- InSn2Sb [Pmmn, #59]: HSE06 with spin-orbit coupling inversion energy by HSE06 (negative if inverted) -0.38 eV
- BaTe3 [P-421m]: r2SCAN net moment 0.00 μB/atom
- RuNb2O6 [P2_12_12_1, #19]: r2SCAN volume 11.1 Å³/atom
- LiBeAs [P4/nmm, #129]: r2SCAN energy of formation -0.58 eV/atom
- FeBeSi [Pnma, #62], (001) surface plane, NSP calculation: r2SCAN surface energy 2.23 J/m2
- K2NaI2 [P4/nmm, #129]: rev-vdW-DF2 net moment 0.00 μB/atom
- TiMo4Ga2 [Pmm2, #25]: PET-MAD, harmonic, on a structure that the potential relaxed and DFT didn't lowest optical phonon at Γ (negative if imaginary) by a learned potential 24 cm⁻¹, highest phonon at Γ without the LO shift by a learned potential 313 cm⁻¹, lowest phonon among the waves that double the cell (negative if imaginary) by a learned potential 12 cm⁻¹, most imaginary phonon (negative, or 0 if there is none) by a learned potential 0 cm⁻¹, top of the phonon spectrum by a learned potential 313 cm⁻¹, mean phonon frequency by a learned potential 185 cm⁻¹
- CoAl2Se4 [P-42m, #111]: r2SCAN+rVV10 volume 24.5 Å³/atom